DFT results

formula; case; functional; remark; ∫(ρ↑ − ρ↓) dV over the atom's Voronoi cell [electrons]; site-projected net spin of s character (PAW sphere) [electrons]; integrated p spin density inside the atomic PAW sphere [electrons]
Si; calcium at an interstitial site (Caᵢ), charge +1, spin 1/2, about C3v symmetry, nucleus: Si with 4 Si at 2.35 to 2.36 Å, 5.98 Å from the atom with the most spin, mean of 3 alike; hybrid DFT (HSE06); probably depends on the cell's size; 0.006; 0.003; 0.001